Task: estimate the ωB97M-V//PBE0-D3(BJ) result for the gas-phase reaction [Zn(vinyl)2]2 → 2 Zn(vinyl)2 (remark: not checked against measurements; the dimer is a loose pair).
Answer: ΔH_diss at 298 K 43.8 kJ/mol, ΔG (298 K, 1 bar) -11 kJ/mol, ΔG (500 K, 1 bar) -49 kJ/mol and ΔG (700 K, 1 bar) -87 kJ/mol

Task: estimate the r2SCAN+rVV10 result for a 6-atom Co cluster on bare TiN(111), ending in Ti (lowest form found, unreacted with the surface) (remark: this method missed its lab check; the slab's magnetism may be an artefact; a cluster changed between flat and heaped in this method).
Answer: cluster binding energy per atom vs. separated adatoms on the surface (positive = bound) 0.41 eV, cohesive energy per atom of the adsorbed cluster, including its bonding to the surface, vs. free atoms (positive = bound) 4.58 eV, ΔE of fission into supported clusters of size 4 and 2 0.93 eV and ΔE of fission into supported clusters of size 3 and 3 0.81 eV